Computed values

Q: What does MS2 give for Ti$_{5}$Nb$_{2}$N$_{7}$ (space group #12) (ordered, space group C2/m, 33% unlike pairs) (remark: doubtful: it includes the strain energy of another functional's geometry)?
A: The total energy minus that of the C2/m configuration in which 48% of pairs are unlike is -1.097 meV per atom.